Simulation summary

U2Ru3Ga (space group R-3m) by PBEsol (remark: the magnetic order is undecided) → magnetic moment 0.08 μB per atom
ThIrBeSi₂ (space group I4mm, #107) by r²SCAN+rVV10 → magnetic moment 0.00 μB per atom
Cs₃BaHTe₂ (space group I4mm, #107) by r2SCAN → magnetic moment 0.00 μB per atom
Ba₂Ge₃AsF₂ (space group P4mm, #99) by PBEsol → magnetic moment 0.00 μB per atom